DFT results

Task: estimate the r2SCAN result for the (112̄1) surface plane of WC-type ruthenium monoboride (remark: on (11−21), with the saddle 0.37 eV below the gas).
Answer: activation barrier E_a for dissociative adsorption of H₂O(g) calculated with the r2SCAN functional 0.00 eV